{"compound": "Ru3Ir2Cu2Al3", "space_group": "P-1, #2", "system": "V(Ru)^× center (14-fold site), 30-atom host supercell, chemical potentials taken from the elemental phases", "method": "DFT-HSE06", "remark": "doubtful: it includes the strain energy of another functional's geometry", "E_f [eV]": 1.04}
{"compound": "AuNiSb", "space_group": "F-43m", "system": "neutral Sb vacancy, 24-atom cell, from the pure elements", "method": "SCAN+rVV10", "remark": "doubtful: it includes the strain energy of another functional's geometry", "E_f [eV]": 2.81}
{"compound": "Zr2TaNbTe8", "space_group": "P-3m1, #164", "system": "V(Te)^× center (site 3 of 4), 36-atom host supercell, chemical potentials taken from the elemental phases", "method": "BEEF-vdW", "remark": "doubtful: it includes the strain energy of another functional's geometry", "E_f [eV]": 2.24}
{"compound": "CaLa2RuO6", "space_group": "P21/c, #14", "system": "Ca(Ru)^× center, 40-atom host supercell, chemical potentials taken from the elemental phases", "method": "DFT-HSE06", "remark": "doubtful: it includes the strain energy of another functional's geometry", "E_f [eV]": -1.87}
{"compound": "Fe7B3", "space_group": "P63mc, #186", "system": "C(i)^× center, 40-atom supercell, Fe-rich conditions", "method": "MACE-MPA-0 (machine-learned potential)", "E_f [eV]": 0.74}
{"compound": "NbWMo6", "space_group": "P4/mmm, #123", "system": "V(Nb)^× center, 32-atom host supercell, chemical potentials taken from the elemental phases", "method": "PET-OMAD-S (machine-learned potential)", "E_f [eV]": 3.57}
{"compound": "TiAl", "space_group": "P3m1, #156", "system": "Al(i)^× center, 40-atom supercell, Al-rich conditions", "method": "DFT-HSE06", "remark": "doubtful: it includes the strain energy of another functional's geometry", "E_f [eV]": 2.74}
{"compound": "In2Ga5PAs6", "space_group": "R3m, #160", "system": "V(In)^× center (site 2 of 2), 42-atom host supercell, chemical potentials taken from the elemental phases", "method": "DFT (LDA)", "remark": "doubtful: it includes the strain energy of another functional's geometry", "E_f [eV]": 2.64}
{"compound": "HfAgZn", "space_group": "I4mm, #107", "system": "H(i)^× center, 27-atom host supercell, chemical potentials taken from the elemental phases", "method": "vdW-DF-C09", "remark": "doubtful: it includes the strain energy of another functional's geometry", "E_f [eV]": -0.45}
{"compound": "Hf2ZrNbN4", "space_group": "Pmm2, #25", "system": "V(N)^× center (site 4 of 4), 32-atom host supercell, chemical potentials taken from the elemental phases", "method": "DFT-PBEsol", "E_f [eV]": 3.46}
{"compound": "SrSn2Se3", "space_group": "P-3m1, #164", "system": "V(Sn)^× center, 24-atom host supercell, chemical potentials taken from the elemental phases", "method": "DFT-r2SCAN", "E_f [eV]": 1.12}
{"compound": "ordered Ba0.0625Sr0.9375", "space_group": "P4/mmm, #123", "system": "V(Sr)^× center (site 3 of 7), 32-atom supercell, Sr-rich conditions", "method": "SG4", "remark": "doubtful: it includes the strain energy of another functional's geometry", "E_f [eV]": 1.15}
{"compound": "ordered In0.125Ga0.875As", "space_group": "Pm, #6", "system": "H(i)^× center, 32-atom host supercell, chemical potentials taken from the elemental phases", "method": "DFT-PBEsol", "remark": "doubtful", "E_f [eV]": 1.44}
{"compound": "SrMgCu2Si2", "space_group": "P-3m1, #164", "system": "H(i)^× center, 24-atom host supercell, chemical potentials taken from the elemental phases", "method": "r2SCAN-L", "remark": "doubtful: it includes the strain energy of another functional's geometry", "E_f [eV]": -0.33}
{"compound": "BiInSb2Te6", "space_group": "P1", "system": "neutral Sb vacancy (site 2 of 2), 30-atom cell, from the pure elements", "method": "PET-OMat-S+D3(BJ) (machine-learned potential)", "E_f [eV]": 1.52}
{"compound": "Rb2As3", "space_group": "Fmmm, #69", "system": "O(i)^× center, 30-atom supercell, Rb-rich conditions", "method": "DFT-PBEsol", "E_f [eV]": -1.99}